DFT results

Ir (Fm-3m), cleavage along a (111) plane decorated with B interstitials, 3.91 B atoms/nm² (1 per 4 primitive in-plane cells), charge-neutral supercell, cleavage plane between atomic layers 2.22 Å apart, B in the crystal prior to cleavage
functional: r²SCAN
remark: estimated from the stress that remains
sheet-normal dilatation: 0.21 Å